formula  symmetry  theory  result
ZnCaSi2N4  I-4, No. 82  WC  orientationally averaged effective hole mass (harmonic average) 2.792 m_e
ordered AgIn0.5Al0.5Se0.5S1.5  P1, No. 1  r²SCAN  density ρ 4.672 g/cm^3; mean nearest-neighbor separation 2.379 Å; lattice parameter a 5.836 Å; length of lattice vector b 5.922 Å; c-axis lattice parameter 6.848 Å; mean distance between the silver site and the 4 closest atoms 2.592 Å